We ran r2SCAN+rVV10 shifted to the HSE06 gap on YAgCdCl6 in P-31c and found that its onset of direct absorption at 1 per μm is 4.82 eV, its calculated onset above band gap is 0.52 eV, its onset of direct absorption at 10 per μm is 5.27 eV, its direct absorption at 589 nm is 0.00 per μm and its efficiency of an ideal solar cell 0.5 μm thick by direct absorption is 0.0 %.
When Sc2OSe2 in Ibam is calculated with r2SCAN shifted to the HSE06 gap, the refractive index at 589 nm (along a) is 3.04, the refractive index at 589 nm (along b) is 3.70 and the refractive index at 589 nm (along c) is 3.32.
We ran r²SCAN on FeAl in P21/m and found that its nearest neighbours (Fe–Fe) is 2.44 Å and its nearest neighbours (Fe–Al) is 2.46 Å.
We ran r²SCAN on Y2Fe3 in Cmce and found that its bulk modulus is 74 GPa.
We ran r²SCAN on GaNb3(PO4)6 in R3 and found that its elastic constant (C11) is 150 GPa, its elastic constant (C12) is 32.3 GPa, its elastic constant (C13) is 52.5 GPa, its elastic constant (C33) is 71.5 GPa, its elastic constant (C44) is 52.3 GPa and its elastic constant (C14) is -9.5 GPa.
When CoPd2Sn4 in R-3m is calculated with r²SCAN, the mean Bader basin volume (Co) is 14.2 Å³, the mean Bader basin volume (Pd) is 20.4 Å³ and the mean Bader basin volume (Sn) is 21.8 Å³.
We ran HSE on C10H18Cl2O2 in P21 and found that its calculated least direct gap is 6.54 eV and its calculated band gap with spin-orbit coupling is 6.47 eV.
We ran r2SCAN+U on Ba2Fe2As4O11 in I4/mcm and found that its energy above hull is 0.0 meV/atom and its density is 4.67 g/cm³.
When Hg2CdF6 in P42/mnm is calculated with r2SCAN shifted to the HSE06 gap, the refractive index at 589 nm (across c) is 1.67 and the refractive index at 589 nm (along c) is 1.69.
When tavorite-type Li2FeV(PO4)2F2 is calculated with r2SCAN+U, the volume is 10.9 Å³ per atom.
We ran r2SCAN+U on LiVO(AsO4) in Pnma and found that its electron mass (along b) is 1.3 m_e, its electron mass (along a) is 2.2 m_e and its electron mass (along c) is 31 m_e.
When Ni9Rh2Cu in P4/mmm is calculated with r²SCAN, the magnetisation is 0.76 T and the spin polarisation at Fermi level is -67 %.
We ran r²SCAN on Ba2AuSn2 in C2/m and found that its elastic constant (C44) is 26.5 GPa, its elastic constant (C55) is 21.2 GPa, its elastic constant (C66) is 14.2 GPa, its elastic constant (C15) is -4.9 GPa, its elastic constant (C25) is -0.9 GPa and its elastic constant (C35) is -6.3 GPa.
We ran r²SCAN on La3Rh7Pt2 in R-3m and found that its width of hyperbolic range is 0.00 eV and its mean interband ε2 from 800 to 2500 nm is 57.
When Rb2Ga2O(PO4)2 in P-1 is calculated with r²SCAN, the distance to the next valence band is 0.00 eV.
When chalcopyrite CaGeN2 is calculated with r²SCAN, the mean Bader basin volume (Ca) is 12.4 Å³, the mean Bader basin volume (Ge) is 9.1 Å³ and the mean Bader basin volume (N) is 15.6 Å³.